- La4Zn3As8 (space group P-42m, No. 111): r2SCAN+rVV10 computed bandgap energy 0.00 eV